DFT results

According to vdW-DF, Rb2SnClBr5 (I4mm) has an atomic volume of 37 A^3/atom.